{"compound": "Ca3SbBr3", "space_group": "Pm-3m, cubic", "method": "DFT (LDA)", "hole conductivity effective mass (directional harmonic mean) [m₀]": 0.312}
{"compound": "BSeS", "space_group": "P-1", "method": "DFT (LDA)", "hole conductivity effective mass (directional harmonic mean) [m₀]": 0.598}
{"compound": "BiLaO2Se", "space_group": "P2_1/m, monoclinic", "method": "TASK", "remark": "doubtful", "hole conductivity effective mass (directional harmonic mean) [m₀]": 1.058}
{"compound": "ordered Ga0.75Al0.25As", "space_group": "Fmm2, orthorhombic", "method": "DFT-r2SCAN", "hole conductivity effective mass (directional harmonic mean) [m₀]": 0.161}
{"compound": "cesium lithium antimonide (Cs2LiSb)", "space_group": "Cmcm, orthorhombic", "method": "HISS", "remark": "doubtful", "hole conductivity effective mass (directional harmonic mean) [m₀]": 1.826}
{"compound": "nickel chloride (NiCl2)", "space_group": "P6_3mc, hexagonal", "system": "two-dimensional crystal, 3 layers", "method": "r2SCAN+rVV10", "hole conductivity effective mass (directional harmonic mean) [m₀]": 0.826, "max. atomic spin moment m_s [Bohr magnetons]": 1.595}
{"compound": "PtPdFe2Ti4Sb4", "space_group": "I-4, tetragonal", "method": "BEEF-vdW", "remark": "doubtful", "hole conductivity effective mass (directional harmonic mean) [m₀]": 0.726}
{"compound": "PtTeCl2", "space_group": "P-1, triclinic", "system": "two-dimensional crystal, 2 layers", "method": "rev-vdW-DF2", "remark": "doubtful", "hole conductivity effective mass (directional harmonic mean) [m₀]": 1.070}
{"compound": "Pb4Cd3TeS2Se4", "space_group": "Cm", "method": "DFT-r2SCAN", "hole conductivity effective mass (directional harmonic mean) [m₀]": 0.310}
{"compound": "ordered InSbTe0.5S2.5", "space_group": "Cm, monoclinic", "method": "rVV10", "remark": "doubtful", "hole conductivity effective mass (directional harmonic mean) [m₀]": 0.584}
{"compound": "ZrAg3KSe2S2", "space_group": "Cmm2, orthorhombic", "method": "DFT-r2SCAN", "hole conductivity effective mass (directional harmonic mean) [m₀]": 0.918, "KAg3ZrSe4–KAg3ZrS4 mixing energy (P-43m endmembers as reference) [meV/atom]": -8.55}
{"compound": "HgCdPdK2Cl8", "space_group": "Cm, monoclinic", "method": "DFT-r2SCAN", "remark": "doubtful", "hole conductivity effective mass (directional harmonic mean) [m₀]": 4.335}